r2SCAN gives cubic LiIn2AlF6 (lithium indium aluminum fluoride) (space group Fm-3m) a computed smallest direct gap of 3.36 eV.

r2SCAN gives orthorhombic CsMnFeSb2 (cesium manganese iron antimonide) (space group Cmmm) a formation energy of -0.30 eV/atom.

PBE predicts that hexagonal CrTa3O6 (chromium tantalum oxide) (space group P6322) has a volume per atom of 11.6 Å³ per atom.

r2SCAN gives NaSi2BO6 (space group C2) a volume per atom of 11.9 Å³ per atom.

r2SCAN gives Ta5Co8Ga3 (space group Pm-3m) a total magnetic moment per atom of 0.62 Bohr magnetons per atom.

r²SCAN+D4 gives rhombohedral Ac3ScTe6 (actinium scandium telluride) (space group R-3c) a total magnetic moment per atom of 0.00 Bohr magnetons per atom.

r2SCAN predicts that hexagonal LuHfTaB6 (lutetium hafnium tantalum boride) (space group P-6m2) has a volume per atom of 9.8 Å³ per atom.

r2SCAN predicts that tetragonal SrMoF6 (strontium molybdenum fluoride) (space group I4/m) has a total magnetic moment per atom of 0.00 Bohr magnetons per atom.

r2SCAN predicts that hexagonal Hf-Ti-Ga compound Hf3Ti2Ga3 (space group P63/mcm) has a total magnetic moment per atom of 0.21 Bohr magnetons per atom.

r2SCAN gives triclinic LaNi3Mn4O12 (lanthanum nickel manganese oxide) (space group P1) a computed smallest direct gap of 0.52 eV.

r²SCAN+D4 gives NbTeSe (space group C2/m) a layer exfoliation energy of 20.0 meV/Å^2.

PBE predicts that orthorhombic Ag3SrTa3O10 (silver strontium tantalum oxide) (space group Fmm2) has a formation energy of -2.16 eV/atom.